{"compound": "Sc2CS", "space_group": "P6_3/mmc", "system": "(11-20) slab, 3.4 Å thick film", "method": "rev-vdW-DF2", "remark": "doubtful: it includes the strain energy of another functional's geometry", "surface energy σ [J/m2]": 1.49}
{"compound": "lanthanum orthovanadate", "space_group": "I4_1/a", "method": "DFT-LDA", "remark": "doubtful: it includes the strain energy of another functional's geometry", "formation energy [eV/atom]": -3.36}
{"compound": "Zr2Ni2Au", "space_group": "P4/mbm", "method": "PET-OMat-S (machine-learned potential)", "remark": "without LO-TO splitting", "ω_max(Γ) [cm⁻¹]": 254}
{"compound": "AgSn2As3", "space_group": "Cc", "method": "DFT (r2SCAN)", "arithmetic mean of the Voigt and Reuss shear moduli [GPa]": 23.02, "E_Hill [GPa]": 60.77, "Hill-averaged Poisson ratio": 0.320, "polycrystalline longitudinal sound velocity [km s⁻¹]": 3.910, "polycrystalline shear wave velocity [km s⁻¹]": 2.013, "elastic Debye temperature θD [K]": 221.6}
{"compound": "Nb4Cu3", "space_group": "Cmmm", "system": "iron substitutional on copper (Fe_Cu), 1 out of 12", "method": "hybrid DFT (HSE06)", "substitution energy E_sub [eV]": 1.41}
{"compound": "Fe3AlGe", "space_group": "R-3m", "system": "(10-11) slab, 8.4 Å thick film", "method": "HISS", "magnetic moment per atom [μB/atom]": 1.61}
{"compound": "La2TiIr3Si4", "space_group": "C222", "method": "r2SCAN+SOC", "average DOS within approximately ±0.4 eV of the Fermi level [states/eV per atom]": 0.593}
{"compound": "LaFeRuGe2", "space_group": "I-4m2", "method": "PBEsol+DMFT", "max. long-lived d moment (PM state) [μ_B]": 0.601, "maximum equal-time d-shell moment [μ_B]": 1.870}
{"compound": "indium orthoniobate", "space_group": "C2", "method": "DFT (r2SCAN)", "average distance from Nb to its 5 nearest neighbors [Å]": 1.970}
{"compound": "SrCaPI", "space_group": "R3m", "method": "DD-RSH-CAM", "calculated largest energy gap near the Fermi level [eV]": 2.715, "calculated HOMO-LUMO energy gap ΔEHL [eV]": 2.715}
{"compound": "ZrReS4", "space_group": "C2/m", "system": "2D sheet, layer count 2", "method": "hybrid DFT (HSE06)", "electron affinity χ [eV]": 5.89}
{"compound": "NbPt3Al2", "space_group": "P4/mmm", "system": "(101) slab, 13.7 Å thick film", "method": "DFT (PBEsol)", "E_vac − EF [eV]": 4.69}